First-principles data

| crystal | symmetry | theory | result | observed |
|---|---|---|---|---|
| Sc3TiNi2 | Fd-3m, #227 | r2SCAN | net moment 0.00 μB per atom | - |
| TiVO3 | R3c | r2SCAN+rVV10 | net moment 0.00 μB per atom | - |
| RbAgNi2F6 | Fm-3m, #225 | r2SCAN+U | net moment 0.00 μB per atom | - |
| matlockite-type lead fluorobromide | - | PBE | computed band gap 2.74 eV | - |
| MgAsP | Pna21, #33 | r2SCAN | net moment 0.00 μB per atom | - |
| lutetium oxyhydroxide | Pnma, #62 | r2SCAN+D4 | density 8.56 g/cm³ | - |
| Th(SO4)(SeO4) | I-4m2 | r2SCAN | net moment 0.00 μB per atom | - |
| KInTe2 | I4/mcm, #140 | HSEsol | computed least direct gap 2.02 eV; density 5.07 g/cm³ | - |
| CaReO3 | Pnma, #62 | PBEsol | net moment 0.00 μB per atom | - |
| ZrCuGe | Pnma, #62 | r2SCAN | density 7.81 g/cm³; energy above competing phases 5 meV/atom; cohesive energy 5.13 eV/atom; states at Fermi level 0.40 per eV per atom | - |
| HfCd | P4/mmm, #123 | r2SCAN | density 11.62 g/cm³; cohesive energy 3.71 eV/atom | - |
| KCr2SbO6 | P63/mcm, #193 | r2SCAN | largest atomic moment 2.43 μB; magnetisation 0.00 T; lead of parallel spins over the best other order -7.5 meV per magnetic atom | - |
| BaAlSn | P63/mmc, #194 | r2SCAN | density 4.81 g/cm³; energy above competing phases 4 meV/atom; cohesive energy 3.53 eV/atom; states at Fermi level 0.55 per eV per atom | - |
| K2AgAuCl6 | P21/c, #14 | r2SCAN+rVV10 | density 3.75 g/cm³; energy above competing phases 3 meV/atom; cohesive energy 2.96 eV/atom | - |
| BiAl2SbO6 | P63, #173 | r2SCAN+rVV10 | density 5.70 g/cm³; energy above competing phases 39 meV/atom; cohesive energy 5.36 eV/atom | - |
| KBa2CuO2Cl3 | P4/mmm, #123 | r2SCAN | density 4.11 g/cm³; energy above competing phases 49 meV/atom; cohesive energy 4.32 eV/atom | - |
| Bi2TeS2 | Immm, #71 | r2SCAN+D4 | volume 32.2 Å³ per atom | - |
| Na4LiF5 | Imm2 | r2SCAN | volume 11.4 Å³ per atom | - |
| Fe3O4 | P41 | r2SCAN+U | largest atomic moment 3.92 μB; magnetisation 0.62 T; lead of parallel spins over the best other order -200.7 meV per magnetic atom | Fe3O4 (Fd-3m): ordered moment = 3.82 μB (single crystal, for Fe, 298 K, A (tetrahedral) site, 1.2% Ti, room temperature uncertain), saturation magnetisation = 0.599 T |
| CuVF7 | C2/m, #12 | r2SCAN+U | net moment 0.00 μB per atom | - |
| BiB2O4Br | P-1, #2 | r2SCAN | volume 14.7 Å³ per atom | - |
| ZrNi2Zn | Fm-3m | r2SCAN | volume 13.8 Å³ per atom | - |
| CsKTa2Se6 | Cm, #8 | HSE06 | computed band gap 0.32 eV | - |
| Ta7Ru6B8 | P6/m, #175 | r2SCAN | energy of formation -0.71 eV per atom | - |
| CdCl2-type nickel(II) chloride | R-3m, #166 | r2SCAN+rVV10 | density 3.66 g/cm³; energy above competing phases -369 meV/atom; cohesive energy 3.64 eV/atom | density = 3.55 g/cm³, cohesive energy = 3.33 eV per atom |
| CeTi2Si2C | P4/mmm, #123 | r2SCAN | largest atomic moment 0.73 μB; magnetisation 0.00 T; size of the spin polarisation at Fermi level 0.0 % | - |
| LiVMoCl6 | P312, #149 | r2SCAN+U+rVV10 | energy of formation -1.50 eV per atom | - |
| LiYSe2 | R-3m | HSEsol | computed band gap 2.20 eV | - |
| K3LuSb2 | Ibam, #72 | r2SCAN | density 3.56 g/cm³; energy above competing phases -23 meV/atom; cohesive energy 2.79 eV/atom | - |
| Cs2MgPd3Tl4 | R-3m, #166 | r2SCAN | net moment 0.00 μB per atom | - |
| Rb4N5(N3)I2 | Amm2 | r2SCAN+rVV10 | density 3.50 g/cm³; cohesive energy 3.75 eV/atom | - |
| KAuTe2 | P4/mbm, #127 | HSEsol | computed least direct gap 1.59 eV; computed band gap with spin-orbit coupling 1.02 eV; density 6.19 g/cm³; energy above competing phases -5 meV/atom | - |